DFT results

Compound & Symmetry & System & Functional & Remark & Result \\
\hline
NbB4 & Immm, No. 71 & - & HSE06 hybrid DFT & without LO-TO splitting & highest-frequency Γ mode without LO–TO splitting 834 cm-1 \\
Li2Ga2SeSTe2 & P1, No. 1 & - & mBJ & - & hole eff. mass (directional harmonic avg.) 0.643 m_e \\
ZnTe & P6422 & +1.5% uniaxial strain along [0001] & HSE06 hybrid DFT & - & softest optical mode frequency at q = 0 (negative if unstable) 50.77 cm-1 \\
bismuth antimonate & I41/a, No. 88 & - & r²SCAN+rVV10 & - & m_e* 0.73 m_e \\
BaGa2O4 & Fd-3m & - & r2SCAN meta-GGA & - & m_e* 0.30 m_e \\
AlB2N3 & Cmc21, No. 36 & at 8 GPa & GW (G0W0 from r²SCAN) & - & calculated smallest direct gap 6.535 eV \\
BaZrAsPO8 & Cm, No. 8 & -0.8% biaxial strain in the (001) plane & DSH & - & calculated smallest direct gap 8.297 eV \\
Al5P4As & I-4m2, No. 119 & - & DFT (PBEsol) & - & average volume per atom 20.9 A^3/atom \\